Calculated properties

When the reaction Si2H6* + I* → SiH3SiH2* + HI* on Si-terminated Mo3Si(110) precovered with 5.9 I per nm² (1.35 nm² cell) is calculated with optB88-vdW//rev-vdW-DF2 (remark: not checked against measurements; it may split as it lands), the reaction energy with each species adsorbed separately is 0.29 eV.
When the reaction Ru(dmbd)(CO)3* → Ru(CH3C(CH)C(CH2)CH3)(CO)3* + H* on Al/Ru-terminated RuAl(110) (dmbd: 2,3-dimethylbutadiene) is calculated with RPBE//rev-vdW-DF2 (remark: this method puts whole depositions too far uphill), the reaction energy with each species adsorbed separately is -1.02 eV.
When the Rh(CHD)* → Rh(cyclo-CH$_2$CHCHCHCHCH)* + H* step on Rh(100) (chd: 1,3-cyclohexadiene) is calculated with rev-vdW-DF2 (remark: this method puts whole depositions too far uphill; a bond is so stretched that an adsorbate may be little more than its pieces), the reaction energy with each species adsorbed separately is -0.57 eV.
When the H$_2$O* → OH* + H* step on the (0001) facet of Ru precovered with 1.3 DMPD per nm² (1.59 nm² cell, dmpd: 2,4-dimethylpentadienyl) is calculated with rev-vdW-DF2 (remark: not checked against measurements), the reaction energy with each species adsorbed separately is -0.44 eV.
We ran optB88-vdW//rev-vdW-DF2 on the decomposition of Rh(CH$_2$CHCH$_2$)(CH$_2$CHCH)* to Rh(CH$_2$CHCH$_2$)* + CH$_2$CHCH* on the (110) face of RhAl terminated by both aluminum and rhodium and carrying 11.9 Al adatoms per square nanometer (1.01 nm² cell) (remark: this method puts whole depositions too far uphill) and found that its reaction energy with each species adsorbed separately is -1.28 eV.
When breakdown of Hf(NH$_3$)Br$_4$ already adsorbed on Hf/N-terminated HfN(100) into HfBr$_4$* and NH$_3$* is calculated with optB88-vdW//rev-vdW-DF2 (remark: this method puts whole depositions too far uphill), the reaction energy with each species adsorbed separately is 0.04 eV.
We ran RPBE//rev-vdW-DF2 on the reaction AlH(CH3)2* → AlH(CH3)* + CH3* on Al/Ni-terminated NiAl(110) precovered with 3.0 Me-amd per nm² (1.64 nm² cell, Me-amd: N,N'-dimethylacetamidinate) (remark: this method puts whole depositions too far uphill) and found that its reaction energy with each species adsorbed separately is -0.68 eV.
When the transfer of one H atom from adsorbed Cp to the Cu(111) surface to leave adsorbed cyclo[CCHCHCHCH] is calculated with rev-vdW-DF2 (remark: not checked against measurements), the reaction energy with each species adsorbed separately is 1.16 eV.
When the reaction Co(tmeda)Cl2* + SiCl3* → Co(tmeda)Cl* + SiCl4* on Co/Si-terminated CoSi2(110) (tmeda: tetramethylethylenediamine) is calculated with r2SCAN+rVV10//rev-vdW-DF2 (remark: this method puts whole depositions too far uphill), the reaction energy with each species adsorbed separately is 0.38 eV.
We ran r2SCAN+rVV10//rev-vdW-DF2 on NH$_3$* + F* → NH$_2$* + HF* on Ir(100) (remark: not checked against measurements) and found that its reaction energy with each species adsorbed separately is 0.25 eV.
When the reaction Ta(N(CH3)2)4(NH)* + H* → Ta(N(CH3)2)3(NH)* + HN(CH3)2* on N-terminated ε-TaN(10-11) is calculated with optB88-vdW//rev-vdW-DF2 (remark: this method puts whole depositions too far uphill), the reaction energy with each species adsorbed separately is -1.23 eV.
We ran r2SCAN+rVV10 on the etch step (*O)SiF3 + HF(g) + NH3(g) → *OH + NH3(g) + SiF4(g) (HF breaking the last Si-O back bond, with NH3 as the proton's relay; once the site has reacted with 2 HF) on a-SiO$_2$, surface OH number density = 4.1 per nm² (at a site where one Si atom starts bonded to F at 1.57, F at 1.57, F at 1.57, O at 1.59 Å, 1.45 nm² cell) (remark: not checked against measurements; a structure isn't fully relaxed; one patch of a glass that a learned potential made; one site of one small amorphous model; the surface is metastable, as it has a lower form) and found that its ΔE$_r$ from isolated reactants to desorbed products is -0.03 eV, its ΔE$_{rxn}$ (separated reactants → separated products, most favourable site found) is -0.13 eV and its E(adsorbed products) − E(separated reactants) is -1.06 eV.